Simulation summary

one-shot HSE06 on r²SCAN+rVV10 orbitals and geometries predicts that a freestanding Hf0.5Zr0.5O2 membrane with (-111) faces and 6 cation layers, derived from the monoclinic P21/c polymorph (planes alternating Hf and Zr, unpassivated, 2 In substituting Hf plus 1 O vacancy per 44 Å² surface cell, dopants mid-film) (remark: not checked against measurements) has a dopant solution energy per In atom, bixbyite In2O3 consumed and monoclinic HfO2 released of 0.981 eV per In. PBEsol gives the band of the Si-O stretch of OH bonded to Si (the lower in wavenumber of 2 such; 5 modes per cell) on α-quartz SiO2(10-10) with 7.6 vicinal silanols per nm² (1.3 nm² surface cell) (remark: such values missed their lab check in r2SCAN+rVV10) an intensity-weighted average harmonic wavenumber of 888 cm^-1. HSE06 predicts that S at the O position (SO) in ordered Hf0.5Zr0.5O2 [Pc] (polar orthorhombic phase, Hf and Zr in alternate (001) planes, charge +1, spin 1/2, on the O site with 2 Hf and 1 Zr at a mean 2.11 Å, about C1 symmetry, nucleus: O with 2 Zr at 2.14 to 2.28 Å and 2 Hf at 2.15 to 2.30 Å, 2.75 Å from the atom with the most spin) (remark: this charge is never the stable one) has a Np↑ − Np↓ in the atom's PAW sphere of 0.046 electrons. r2SCAN predicts that vanadium (V, which isn't a vacancy) on Si's site next to interstitial H in 4H-SiC [P63mc] (on the quasi-cubic site of Si, net spin 1 μB at charge -1 and 2 μB at charge -2) (remark: such values missed their lab check) has an energy released on relaxing charge state -1 from the equilibrium geometry of charge state -2 to its own of 0.31 eV, a dimensionless Huang–Rhys coupling constant S for the defect relaxing in charge state -1 from its charge -2 geometry of 3.7, an accepting-mode phonon energy ħΩ for charge state -1, along the -1/-2 configuration coordinate of 76 meV, an energy released on relaxing charge state -2 from the equilibrium geometry of charge state -1 to its own of 0.31 eV, a dimensionless Huang–Rhys coupling constant S for the defect relaxing in charge state -2 from its charge -1 geometry of 3.7 and an accepting-mode phonon energy ħΩ for charge state -2, along the -1/-2 configuration coordinate of 74 meV. PBEsol ΔSCF on r²SCAN+rVV10 geometries predicts that a surface Hf atom (bonded to 3 O and 3 F; 2.7 Å below the adsorbate-free surface's top heavy atom) beside intact adsorbed N2H4 on a-HfO2 with F coverage of 6.7 nm⁻² (0.84 nm⁻² coverage) (remark: its lab check passed, but had no case like this; one small patch, and a learned potential made the glass; the surface is metastable, as it has a lower form; its calibration, in a metal, may not carry over; a bond of the surface opens; less sure for a transition metal in a compound) has a Hf 4f7/2 binding energy (referenced to the vacuum level of the adsorbate-free surface, calibrated to one measured line) of 22.38 eV. RPBE gives O on Se's site next to O on Se's site in 2H-WSe2 [P63/mmc] (2H polytype, at the measured lattice, charge 0, D3h symmetry, local vibrational mode: the highest of 4, shared by the defect's O and O) a harmonic vibrational frequency of 636 cm^-1. r2SCAN gives Zn2SnO4 (P4122) with 1.56% of the O atoms replaced by F (7.7×10²⁰ cm⁻³) (periodic neutral doping, mixed 3 Zn / 1 Sn neighbour shell, cell fixed at the r2SCAN lattice of the undoped host, site symmetry 1, no SOC) (remark: the same calculation in HSE06 missed its lab check; another form is close in energy, and other methods may prefer it) a Burstein–Moss shift of the undoped host at the same electron concentration in the rigid-band approximation of 0.963 eV, a rigid-band electron optical effective mass of the undoped host at equal carrier density of 0.399 m_0 and an unscreened intraband plasma energy ħω_p of the dopant-free host with the Fermi level rigidly shifted to the same electron density of 1.63 eV. RPBE//r²SCAN+rVV10 gives the reaction OH* + H2O2 → OOH* + H2O (surface group's replacement) on hydroxylated rutile-SnO2(110) carrying 4.7 terminal OH nm⁻² and 4.7 bridging OH nm⁻² (1.29 nm² supercell) (remark: not checked against measurements; sensitive to the slab's thickness) a ΔE_ads before reaction (negative if bound) of -0.14 eV, a ΔE_rxn from the separated reactants to the separated products of 0.26 eV, a reaction energy from separated reactants to separated products, best site found of -0.01 eV, a reaction energy to the adsorbed product state, referenced to the separated reactants, before desorption of 0.03 eV and an energy needed to release the adsorbed product into the gas phase of 0.23 eV.